Si vacancy near the interface of nitrided SiO2 on Si(110), Si side of interface 1, 2.7 Å in, site bound to 4 Si by TASK (remark: one site in one model; one charge is only metastable; a nearby site is lower; a lower state of another sort isn't counted; the same calculation in HSE06 missed its lab check) => ε(-1/-2) − E_VBM, Si 1.03 eV
H interstitial near the Al₂O₃–Si(001) interface, 0.8 Å into the Si from interface 1, the upper (001) face of Si against Al2O3, bonded to 1 O at charge +1, bonded to 1 Si at charge -1 by HSE06 hybrid DFT (remark: one site in one model; a metastable level; its rebonding leaves an atom further out short of a bond; this method missed its lab check) => ε(0/-1) − E_VBM, Si 0.83 eV, thermodynamic transition level (0/-1), energy below the conduction band minimum of Si 0.30 eV, Fermi level above the amorphous Al₂O₃ VBM at which charge states 0 and -1 have equal formation energy 3.02 eV, depth of the (0/-1) defect level below the conduction band edge of amorphous Al₂O₃ 2.42 eV
a Si dangling bond (backed by three Si) with added O near the interface of HfSiO4 on Si(001), 0.6 Å into the Si from interface 2, the lower (001) face of Si against HfSiO4 by HSE06 hybrid DFT (remark: one site in one model; one charge is only metastable; a lower structure may be missing; the passivant also bonds to other atoms; the defect moves or rebonds away from this site; includes a wider rearrangement of the stack; this method missed its lab check) => ε(0/-1) − E_VBM, Si -0.37 eV
O interstitial near the interfaces of ZrO₂ on SiO₂ on Si(001), 0.2 Å into the amorphous SiO2 from interface 3, the second interface of SiO2 with ZrO2, bonded to 1 O + 2 Zr at charge 0, bonded to 2 Zr at charge -2 by HISS (remark: one site in one model; a metastable level in HSE06; the defect moves or rebonds away from this site; not converged with the cell's size; its depth differs with its charge; the same calculation in HSE06 missed its lab check) => ε(0/-1) − E_VBM, Si 0.03 eV
O interstitial near the Si₂N₂O–Si(001) interface, interface 2, 0.6 Å deep in Si, 2 bonded Si neighbours when charged 0, 2 when charged -2 by TASK (remark: one site in one model; one charge is only metastable; its rebonding leaves an atom further out short of a bond; the defect moves or rebonds away from this site; the same calculation in HSE06 missed its lab check) => ε(0/-2) − E_VBM, Si 1.93 eV, ε(-1/-2) − E_VBM, Si -0.24 eV
H interstitial near the Si₃N₄–Si(111) interface, 0.1 Å deep in the amorphous Si₃N₄ measured from interface #2, number of bonds: 1 to N for charge +1 e, 1 to Si for charge -1 e by r2SCAN meta-GGA (remark: one site in one model; the same calculation in HSE06 missed its lab check) => ε(+1/0) − E_VBM, Si 0.33 eV, ε(0/-1) − E_VBM, Si 0.40 eV
N interstitial near the Si₄O₅N₂–Si(001) interface, interface 2, 1.5 Å deep in Si, 3 bonded Si neighbours when charged +1, 2 when charged -1 by HSE06 hybrid DFT (remark: one site in one model; includes a wider rearrangement of the stack; its rebonding leaves an atom further out short of a bond; the defect moves or rebonds away from this site; this method missed its lab check) => ε(+1/0) − E_VBM, Si 0.64 eV, thermodynamic transition level (+1/0), energy below the conduction band minimum of Si 0.48 eV, Fermi level above the amorphous Si₄O₅N₂ VBM at which charge states +1 and 0 have equal formation energy 2.85 eV, depth of the (+1/0) defect level below the conduction band edge of amorphous Si₄O₅N₂ 3.15 eV